{"compound": "ScNiSn", "space_group": "Pnma", "method": "r2SCAN+rVV10", "magnetic moment [μB/atom]": 0.00}
{"compound": "CaLa₂S₂F₄", "space_group": "I4/mmm", "method": "r2SCAN", "magnetic moment [μB/atom]": 0.00}
{"compound": "HgCd₄Se₅", "space_group": "P3m1", "method": "r2SCAN+rVV10", "magnetic moment [μB/atom]": 0.00}
{"compound": "PdGa8Ge3Br32", "space_group": "C2/m", "method": "HSE06+D3", "remark": "the magnetic order is undecided", "magnetic moment [μB/atom]": 0.05}
{"compound": "CdZn₂Se₂S", "space_group": "Cmc2₁", "method": "r2SCAN+rVV10", "magnetic moment [μB/atom]": 0.00}
{"compound": "Sc₃Se₄", "space_group": "I4/mmm", "method": "r2SCAN", "magnetic moment [μB/atom]": 0.00}
{"compound": "ScTi₂Co₃", "space_group": "P4/mmm", "method": "r2SCAN+rVV10", "magnetic moment [μB/atom]": 0.34}
{"compound": "CuHg2InSe4", "space_group": "Cm", "method": "r2SCAN+rVV10", "magnetic moment [μB/atom]": 0.00}
{"compound": "tetragonal SrHfO3", "space_group": "I4/mcm", "method": "r2SCAN+rVV10", "magnetic moment [μB/atom]": 0.00}
{"compound": "SmMo₆S₈", "space_group": "R3̄", "method": "r2SCAN", "remark": "4f moments left out", "magnetic moment [μB/atom]": 0.00}
{"compound": "Al₄C₂SeS", "space_group": "Pc", "method": "r2SCAN", "magnetic moment [μB/atom]": 0.00}
{"compound": "La4PtTe3", "space_group": "Cmmm", "method": "r2SCAN", "magnetic moment [μB/atom]": 0.00}
{"compound": "keatite (SiO2)", "space_group": "P43212", "method": "r2SCAN+rVV10", "magnetic moment [μB/atom]": 0.00}
{"compound": "CeFe₄Al₈", "space_group": "I4/mmm", "method": "r2SCAN", "magnetic moment [μB/atom]": 0.02}
{"compound": "Sr₃Au₄Si₄", "space_group": "Immm", "method": "r2SCAN", "magnetic moment [μB/atom]": 0.00}
{"compound": "AlPO4", "space_group": "I-4", "method": "r2SCAN", "magnetic moment [μB/atom]": 0.00}
{"compound": "K3Pt7B2", "space_group": "R-3m", "method": "r2SCAN", "magnetic moment [μB/atom]": 0.00}
{"compound": "Li₂AgAl", "space_group": "F4̄3m", "method": "r2SCAN", "magnetic moment [μB/atom]": 0.00}
{"compound": "Li14MgAu", "space_group": "Amm2", "method": "r2SCAN+rVV10", "magnetic moment [μB/atom]": 0.00}
{"compound": "Fe₃Zn₄", "space_group": "I4/mmm", "method": "r2SCAN", "magnetic moment [μB/atom]": 1.15}
{"compound": "CdZn₄O₅", "space_group": "Cmc2₁", "method": "HSE06+D3", "magnetic moment [μB/atom]": 0.00}
{"compound": "ScTaRu₂", "space_group": "Fm3̄m", "method": "r2SCAN", "magnetic moment [μB/atom]": 0.00}
{"compound": "anilite (Cu₇S₄)", "method": "HSE06", "magnetic moment [μB/atom]": 0.00}
{"compound": "orthorhombic Sr2Ge", "space_group": "Pnma", "method": "r2SCAN+rVV10", "magnetic moment [μB/atom]": 0.00}